At the PBE+D3(BJ) level, the point defect $\mathrm{O_{i}}^{0}$ in α-Bi$_{2}$SeO$_{5}$ (32-atom cell) shows a largest displacement of a host atom of 0.499 Å.